Simulation summary

[r2SCAN+rVV10] freestanding Hf0.5Zr0.5O2 membrane with (001) faces and 6 cation layers, derived from the monoclinic P21/c polymorph, planes alternating Hf and Zr, 2×1 in-plane supercell, unpassivated, 1 Be substituting Hf plus 1 O vacancy per 53 Å² surface cell, dopants in the top cation layer at the lower-vacuum-level face of the undoped film (remark: this method missed its lab check): segregation energy from the film's middle (negative if favorable) = -1.890 eV per Be